According to r2SCAN, an In atom (bonded to 5 O; to 6 O without the defect; 3.04 Å from the defect) at an O vacancy (charge +2; the missing O was bonded to 2 In, 1 Ga and 1 Zn; nearest metals Ga at 2.2 Å, Zn at 2.4 Å, In at 2.4 Å, In at 3.0 Å and Zn at 3.4 Å) in amorphous InGaZnO4 (a-InGaZnO4) (remark: not checked against measurements; a learned potential made the glass; without the cell's charged background, about 0.2 eV higher per unit of positive charge; with the core hole its sign may differ) has an initial-state In 1s core-level shift (CLS) from the mean In binding energy in the defect-free film of 0.13 eV and an In 1s BE shift (initial state only, same atom, defective minus pristine) of 0.21 eV.
According to r2SCAN, an In atom (bonded to 6 O; to 5 O without the defect; 3.88 Å from the defect) at an O vacancy (charge +2; the missing O was bonded to 3 In and 1 Zn; nearest metals In at 2.1 Å, In at 2.2 Å, Zn at 2.3 Å, In at 2.7 Å and Zn at 3.2 Å) in amorphous In-Zn oxide (In:Zn = 2:1) (remark: not checked against measurements; a learned potential made the glass; includes a lasting rearrangement of the glass; without the cell's charged background, about 0.2 eV higher per unit of positive charge; with the core hole its sign may differ) has an initial-state In 1s core-level shift (CLS) from the mean In binding energy in the defect-free film of 0.28 eV and an In 1s BE shift (initial state only, same atom, defective minus pristine) of 0.07 eV.
At the r2SCAN level, an In atom (bonded to 6 O; 3.84 Å from the defect) at interstitial H (charge +1; as a hydroxyl; nearest metals Ga at 2.3 Å, Ga at 2.4 Å, Ga at 2.6 Å, Zn at 2.7 Å and In at 2.7 Å) in amorphous 2:2:1 indium-gallium-zinc oxide (remark: not checked against measurements; a learned potential made the glass; without the cell's charged background, about 0.2 eV higher per unit of positive charge; with the core hole its sign may differ) shows an initial-state In 1s core-level shift (CLS) from the mean In binding energy in the defect-free film of -0.57 eV and an In 1s BE shift (initial state only, same atom, defective minus pristine) of 0.00 eV.
At the r2SCAN level, an In atom (bonded to 5 O; 3.03 Å from the defect) at interstitial H (charge -1; as H on metal; nearest metals Zn at 1.7 Å, In at 1.9 Å, In at 2.6 Å, Zn at 2.7 Å and In at 3.0 Å) in amorphous 2:1:1 indium-gallium-zinc oxide (remark: not checked against measurements; a learned potential made the glass; usually not the lowest form at this charge; without the cell's charged background, about 0.2 eV higher per unit of positive charge; with the core hole its sign may differ) shows an initial-state In 1s core-level shift (CLS) from the mean In binding energy in the defect-free film of -0.14 eV and an In 1s BE shift (initial state only, same atom, defective minus pristine) of -0.16 eV.
At the r2SCAN level, an In atom (bonded to 6 O; 3.71 Å from the defect) at an O vacancy holding two H (charge +2; as one H on metal and a hydroxyl; the missing O was bonded to 2 In and 1 Ga; nearest metals Ga at 1.9 Å, In at 2.3 Å, In at 2.3 Å, Ga at 3.6 Å and In at 3.7 Å) in amorphous In-Ga oxide (In:Ga = 1:1) (remark: not checked against measurements; a learned potential made the glass; without the cell's charged background, about 0.2 eV higher per unit of positive charge; with the core hole its sign may differ) shows an initial-state In 1s core-level shift (CLS) from the mean In binding energy in the defect-free film of -0.06 eV and an In 1s BE shift (initial state only, same atom, defective minus pristine) of 0.03 eV.
At the r2SCAN level, an In atom (with a share of the trapped electrons; neighbours O at 2.16, 2.17, 2.23 and 2.28 Å; nearest metal In at 2.88 Å; 1.66 Å from the defect) at an O vacancy (charge 0; the missing O was bonded to 3 In; nearest metals In at 1.7 Å, In at 1.8 Å, In at 2.2 Å, In at 3.2 Å and Ga at 3.6 Å) in amorphous In-Ga-Zn oxide (In:Ga:Zn = 3:1:1) (remark: not checked against measurements; a learned potential made the glass; with the core hole its sign may differ) shows an initial-state In 1s core-level shift (CLS) from the mean In binding energy in the defect-free film of 0.30 eV and an In 1s BE shift (initial state only, same atom, defective minus pristine) of 0.70 eV.
According to r2SCAN, an In atom (bonded to 6 O; 3.88 Å from the defect) at an O vacancy holding one H (charge -1; as H on metal; the missing O was bonded to 3 In; nearest metals In at 1.4 Å, In at 1.9 Å, In at 2.3 Å, In at 3.1 Å and In at 3.8 Å) in amorphous In2O3 (a-In2O3) (remark: not checked against measurements; a learned potential made the glass; metals trap two of the electrons, and in HSE06 such forms are almost never as stable as charge +1; without the cell's charged background, about 0.2 eV higher per unit of positive charge; with the core hole its sign may differ) has an initial-state In 1s core-level shift (CLS) from the mean In binding energy in the defect-free film of -0.26 eV and an In 1s BE shift (initial state only, same atom, defective minus pristine) of -0.10 eV.
According to r2SCAN, an In atom (bonded to 5 O; 3.95 Å from the defect) at an O vacancy (charge 0; the missing O was bonded to 1 In, 1 Ga and 1 Zn; nearest metals In at 1.4 Å, Zn at 1.9 Å, Zn at 2.7 Å, Ga at 3.1 Å and In at 3.4 Å) in amorphous 4:2:3 indium-gallium-zinc oxide (remark: not checked against measurements; a learned potential made the glass; with the core hole its sign may differ) has an initial-state In 1s core-level shift (CLS) from the mean In binding energy in the defect-free film of -0.24 eV and an In 1s BE shift (initial state only, same atom, defective minus pristine) of 0.02 eV.
According to r2SCAN, an In atom (bonded to 5 O; 3.89 Å from the defect) at an O vacancy holding one H (charge -1; as H on metal; the missing O was bonded to 3 In and 1 Zn; nearest metals In at 1.7 Å, In at 2.0 Å, In at 2.3 Å, In at 3.5 Å and In at 3.9 Å) in amorphous 10:1:1 indium-gallium-zinc oxide (remark: not checked against measurements; a learned potential made the glass; it may ionize in a larger cell; metals trap two of the electrons, and in HSE06 such forms are almost never as stable as charge +1; without the cell's charged background, about 0.2 eV higher per unit of positive charge; with the core hole its sign may differ) has an initial-state In 1s core-level shift (CLS) from the mean In binding energy in the defect-free film of -0.22 eV and an In 1s BE shift (initial state only, same atom, defective minus pristine) of 0.14 eV.
At the r2SCAN level, an In atom (bonded to 5 O; to 6 O without the defect; 2.96 Å from the defect) at an O vacancy holding two H (charge 0; as two H on metals; the missing O was bonded to 3 In and 1 Zn; nearest metals In at 2.0 Å, In at 2.5 Å, Zn at 2.5 Å, In at 2.7 Å and In at 2.8 Å) in amorphous In-Ga-Zn oxide (In:Ga:Zn = 5:1:3) (remark: not checked against measurements; a learned potential made the glass; includes a lasting rearrangement of the glass; with the core hole its sign may differ) shows an initial-state In 1s core-level shift (CLS) from the mean In binding energy in the defect-free film of 0.06 eV and an In 1s BE shift (initial state only, same atom, defective minus pristine) of 0.41 eV.
According to r2SCAN, an In atom (bonded to 5 O; 2.66 Å from the defect) at interstitial H (charge -1; as a hydroxyl; nearest metals Ga at 2.5 Å, Ga at 2.6 Å, Ga at 2.6 Å, In at 2.7 Å and Ga at 3.4 Å) in amorphous In-Ga-Zn oxide (In:Ga:Zn = 1:2:1) (remark: not checked against measurements; a learned potential made the glass; metals trap two of the electrons, and in HSE06 such forms are almost never as stable as charge +1; includes a lasting rearrangement of the glass; without the cell's charged background, about 0.2 eV higher per unit of positive charge; with the core hole its sign may differ) has an initial-state In 1s core-level shift (CLS) from the mean In binding energy in the defect-free film of -0.11 eV and an In 1s BE shift (initial state only, same atom, defective minus pristine) of -0.08 eV.
At the r2SCAN level, an In atom (bonded to 6 O; 3.87 Å from the defect) at an O vacancy holding two H (charge +2; as one H on metal and a hydroxyl; the missing O was bonded to 1 Ga and 3 Zn; nearest metals Ga at 1.7 Å, Zn at 2.1 Å, Zn at 2.2 Å, Zn at 2.7 Å and Ga at 3.0 Å) in amorphous In-Ga-Zn oxide (In:Ga:Zn = 1:3:2) (remark: not checked against measurements; a learned potential made the glass; includes a lasting rearrangement of the glass; without the cell's charged background, about 0.2 eV higher per unit of positive charge; with the core hole its sign may differ) shows an initial-state In 1s core-level shift (CLS) from the mean In binding energy in the defect-free film of -0.11 eV and an In 1s BE shift (initial state only, same atom, defective minus pristine) of 0.20 eV.
At the r2SCAN level, an In atom (bonded to 6 O; 2.51 Å from the defect) at interstitial H (charge +1; as a hydroxyl; nearest metals In at 2.5 Å, In at 2.7 Å, In at 2.7 Å, In at 2.9 Å and In at 3.2 Å) in amorphous indium gallium oxide with an atomic In:Ga ratio of 3:1 (remark: not checked against measurements; a learned potential made the glass; without the cell's charged background, about 0.2 eV higher per unit of positive charge; with the core hole its sign may differ) shows an initial-state In 1s core-level shift (CLS) from the mean In binding energy in the defect-free film of 0.17 eV and an In 1s BE shift (initial state only, same atom, defective minus pristine) of 0.09 eV.
According to r2SCAN, an In atom (bonded to 4 O; 3.45 Å from the defect) at an O vacancy holding one H (charge -1; as H on metal; the missing O was bonded to 1 In, 1 Ga and 1 Zn; nearest metals Ga at 1.9 Å, Zn at 1.9 Å, In at 2.2 Å, In at 3.5 Å and Ga at 3.5 Å) in amorphous 2:1:2 indium-gallium-zinc oxide (remark: not checked against measurements; a learned potential made the glass; it may ionize in a larger cell; metals trap two of the electrons, and in HSE06 such forms are almost never as stable as charge +1; without the cell's charged background, about 0.2 eV higher per unit of positive charge; with the core hole its sign may differ) has an initial-state In 1s core-level shift (CLS) from the mean In binding energy in the defect-free film of 0.06 eV and an In 1s BE shift (initial state only, same atom, defective minus pristine) of 0.12 eV.
According to r2SCAN, an In atom (bonded to 5 O; 2.93 Å from the defect) at interstitial H (charge +1; as a hydroxyl; nearest metals Zn at 2.4 Å, Zn at 2.4 Å, In at 2.5 Å, Zn at 2.8 Å and In at 2.9 Å) in amorphous 5:1:6 indium-gallium-zinc oxide (remark: not checked against measurements; a learned potential made the glass; without the cell's charged background, about 0.2 eV higher per unit of positive charge; with the core hole its sign may differ) has an initial-state In 1s core-level shift (CLS) from the mean In binding energy in the defect-free film of 0.38 eV and an In 1s BE shift (initial state only, same atom, defective minus pristine) of 0.09 eV.
According to r2SCAN, an In atom (bonded to 6 O; 3.99 Å from the defect) at an O vacancy holding one H (charge +1; as H on metal; the missing O was bonded to 4 In; nearest metals In at 2.2 Å, In at 2.3 Å, In at 2.5 Å, In at 2.7 Å and Zn at 2.9 Å) in amorphous indium zinc oxide with an atomic In:Zn ratio of 5:1 (remark: not checked against measurements; a learned potential made the glass; without the cell's charged background, about 0.2 eV higher per unit of positive charge; with the core hole its sign may differ) has an initial-state In 1s core-level shift (CLS) from the mean In binding energy in the defect-free film of 0.00 eV and an In 1s BE shift (initial state only, same atom, defective minus pristine) of -0.15 eV.
At the r2SCAN level, an In atom (bonded to 6 O; 3.65 Å from the defect) at an O vacancy holding one H (charge -1; as H on metal; the missing O was bonded to 2 In and 2 Ga; nearest metals Ga at 1.8 Å, Ga at 2.2 Å, In at 2.3 Å, In at 2.3 Å and Ga at 3.4 Å) in amorphous In-Ga-Zn oxide (In:Ga:Zn = 4:1:1) (remark: not checked against measurements; a learned potential made the glass; the structure isn't a minimum in HSE06; it may ionize in a larger cell; metals trap two of the electrons, and in HSE06 such forms are almost never as stable as charge +1; without the cell's charged background, about 0.2 eV higher per unit of positive charge; with the core hole its sign may differ) shows an initial-state In 1s core-level shift (CLS) from the mean In binding energy in the defect-free film of -0.26 eV and an In 1s BE shift (initial state only, same atom, defective minus pristine) of 0.08 eV.
At the r2SCAN level, an In atom (bonded to 5 O and 1 H; to 5 O without the defect; 2.20 Å from the defect) at an O vacancy holding one H (charge -1; as H on metal; the missing O was bonded to 1 In, 2 Ga and 1 Zn; nearest metals Ga at 1.3 Å, In at 1.7 Å, Zn at 2.7 Å, Ga at 3.1 Å and Zn at 3.3 Å) in amorphous 2:1:3 indium-gallium-zinc oxide (remark: not checked against measurements; a learned potential made the glass; metals trap two of the electrons, and in HSE06 such forms are almost never as stable as charge +1; without the cell's charged background, about 0.2 eV higher per unit of positive charge; with the core hole its sign may differ) shows an initial-state In 1s core-level shift (CLS) from the mean In binding energy in the defect-free film of 0.10 eV and an In 1s BE shift (initial state only, same atom, defective minus pristine) of -0.06 eV.